Simulation summary

formula & system & functional & remark & result \\
\hline
Ti$_3$AlC(001)/a-HfO$_2$/Ti$_3$AlC(001) MIM structure & Al atom (bonded to 1 O at 1.93 Å and 7 Ti at 2.74 to 3.10 Å; 3.1 Å from the defect's centre; in the electrode's outer plane) at a Ti vacancy (in the electrode's outer plane) in a stack & PBEsol ΔSCF on r2SCAN geometries & atoms' shifts narrowly missed their lab check; one small model of the interface; the stack's own moments are left out & Al 2p BE (vs. E$_F$, calibrated to one measured line) 72.77 eV \\
TiN(001)/a-Al$_2$O$_3$/TiN(001) MIM structure & Al atom (bonded to 3 O at 1.84 to 1.87 Å; 1.6 Å from the defect's centre; 3.6 Å into the amorphous Al2O3 from the electrode's outer plane) at an O vacancy (2.2 Å into the amorphous Al2O3 from the electrode's outer plane) in a stack & PBEsol ΔSCF on r2SCAN geometries & atoms' shifts narrowly missed their lab check; one small model of the interface; the stack has a lower, rebuilt form; the oxide's binding energies are probably too high & Al 2p BE (vs. E$_F$, calibrated to one measured line) 75.27 eV \\
o-phase Hf$_{0.5}$Zr$_{0.5}$O$_2$(100) on an amorphous SiO$_2$ layer & added Al atom (bonded to 5 O at 1.81 to 1.87 Å; 1.9 Å into the orthorhombic Hf0.5Zr0.5O2 from the interface) at an O vacancy with 2 Al in place of Zr and Hf beside it (charge 0; 1.2 Å into the orthorhombic Hf0.5Zr0.5O2 from the interface) in a stack & PBEsol ΔSCF on HSE06 geometries & atoms' shifts narrowly missed their lab check; one small model of the interface; the alloy is an ordered stand-in & core-level Al 2p binding energy (from the valence band maximum of orthorhombic Hf0.5Zr0.5O2, calibrated to one measured line) 72.76 eV \\
a-Al$_2$O$_3$ between two Mo(110) contacts (6.2 extra O/nm²) & Al atom (bonded to 4 O at 1.76 to 2.04 Å and 1 N at 1.85 Å; bonded to the added N; 2.6 Å into the amorphous Al2O3 from the electrode's outer plane) at N on O's site (1.0 Å outside the electrode's outer plane) in a stack & r2SCAN ΔSCF & atoms' shifts narrowly missed their lab check; one small model of the interface; the stack has a lower, rebuilt form; includes a wider rearrangement of the stack; atoms move off their sites; the oxide's binding energies are probably too high & Al 2p BE (vs. E$_F$, calibrated to one measured line) 74.21 eV \\